We ran DFT-LDA on the zirconium tantalum niobium silicide Zr2TaNbSi4 [#10] and found that its computed band-gap energy is 0.00 eV. When ordered GeS0.5Te0.5 [#8] (6 GPa) is calculated with DFT (r2SCAN), the unit-cell edge length a is 7.022 angstrom, the b is 3.918 angstrom, the unit-cell parameter c is 12.82 angstrom, the ρ is 5.865 g/cm³, the average distance from each atom to its closest neighbor is 2.565 angstrom and the minimum first-shell coordination distance d_min of S is 2.431 angstrom.